First-principles data

According to optB88-vdW//rev-vdW-DF2, the reaction Rh(MeCp)(chd)* + O* → Rh(chd)* + cyclo[C(CH3)(O)CHCHCHCH]* on Rh(211) (chd: 1,3-cyclohexadiene) (remark: the same calculation in rev-vdW-DF2 missed its lab check; the barrier may be too low, as DFT didn't follow the whole path; only an estimate, as no saddle converged) has an ETS − EIS, with the reactants adsorbed separately as the initial state of 1.17 eV.
At the RPBE//rev-vdW-DF2 level, the reaction Ru(EtCp)(dmpd)* + O* → Ru(CH3C(CH)CHC(CH2)CH3)(EtCp)* + OH* on Ru(0001) precovered with 5.0 O per nm² (1.59 nm² cell, dmpd: 2,4-dimethylpentadienyl) shows an ETS − EIS, with the reactants adsorbed separately as the initial state of 1.50 eV.
According to RPBE//rev-vdW-DF2, the Langmuir–Hinshelwood step Al(CH3)3Cl* + MoOCl3* → Al(CH3)2Cl* + MoO(CH3)Cl3* on Mo(321) (remark: only an estimate, as no saddle converged; further bonds break past the saddle) has an ETS − EIS, with the reactants adsorbed separately as the initial state of 0.76 eV.
At the rev-vdW-DF2 level, Ir(CH2CHCH2)(CO)3* + O* → Ir(CH2CCH2)(CO)3* + OH* on Ir(111) (remark: this method missed its lab check; a bond is so stretched that an adsorbate may be little more than its pieces; a ligand is bound by another atom than usual; the barrier may be far too high, as the path may not begin at the reactant's lowest pose) shows an ETS − EIS, with the reactants adsorbed separately as the initial state of 1.49 eV.